First-principles data

- RbK2H3 (P-3m1): r²SCAN quadrupole coupling size (K) 0.545 MHz, highest NQR line (K) 0.272 MHz
- CsAl(NH2)4 (P4/n): r2SCAN+rVV10 quadrupole coupling size (Al) 3.15 MHz, highest NQR line (Al) 0.946 MHz, field gradient Vzz (N) -6.97 ×10²¹ V/m², field gradient's asymmetry (N) 0.74, quadrupole coupling size (N) 3.45 MHz, highest NQR line (N) 3.22 MHz
- Cs2GdYTe4 (P-3m1): r2SCAN+rVV10 quadrupole coupling size (Gd) 23.7 MHz, highest NQR line (Gd) 11.9 MHz, field gradient Vzz (Y) 0.45 ×10²¹ V/m², field gradient's asymmetry (Y) 0.00
- Rb3Zn2F9 (R-3c): r²SCAN quadrupole coupling size (Zn) 1.07 MHz, highest NQR line (Zn) 0.322 MHz
- ZrNi2Pt (P4/mmm): r²SCAN quadrupole coupling size (Ni) 11.2 MHz, highest NQR line (Ni) 6.42 MHz
- MgZnTe2 (Pmn21): r2SCAN+rVV10 quadrupole coupling size (Zn) 1.41 MHz, highest NQR line (Zn) 0.408 MHz
- CsKGeSe2S (C2/m): r2SCAN+rVV10 quadrupole coupling size (K) 0.996 MHz, highest NQR line (K) 0.516 MHz, field gradient Vzz (Ge) -7.99 ×10²¹ V/m², field gradient's asymmetry (Ge) 0.84, quadrupole coupling size (Ge) 37.9 MHz, highest NQR line (Ge) 5.94 MHz
- CaVP2O7 (P-1): r2SCAN+U quadrupole coupling size (V) 1.21 MHz, highest NQR line (V) 0.253 MHz
- BaTiS3 (Cc): r²SCAN quadrupole coupling size (Ti) 16.1 MHz, highest NQR line (Ti) 3.20 MHz
- BaSr2Mn2Si4O14 (C2): r2SCAN+U quadrupole coupling size (Sr) 43.3 MHz, highest NQR line (Sr) 7.11 MHz
- Ir2HfAl (I4/mmm): r²SCAN quadrupole coupling size (Al) 1.41 MHz, highest NQR line (Al) 0.423 MHz
- K2Ni2PuS4 (C2/m): r²SCAN quadrupole coupling size (Ni) 17.0 MHz, highest NQR line (Ni) 8.52 MHz
- CsK2Tl3F6 (C2/m): r²SCAN quadrupole coupling size (K) 2.30 MHz, highest NQR line (K) 1.18 MHz
- CsVCl3 (P63/mmc): r2SCAN+U+rVV10 quadrupole coupling size (V) 0.363 MHz, highest NQR line (V) 0.078 MHz, field gradient Vzz (Cl) -6.16 ×10²¹ V/m², field gradient's asymmetry (Cl) 0.45, quadrupole coupling size (Cl) 12.2 MHz, highest NQR line (Cl) 6.29 MHz
- Cs2TiPo3O12 (R-3m): r²SCAN quadrupole coupling size (Ti) 2.81 MHz, highest NQR line (Ti) 0.602 MHz, field gradient Vzz (Po) -28.3 ×10²¹ V/m², field gradient's asymmetry (Po) 0.21
- AgMoSbO6 (P-31c): r²SCAN quadrupole coupling size (O) 2.95 MHz, highest NQR line (O) 0.786 MHz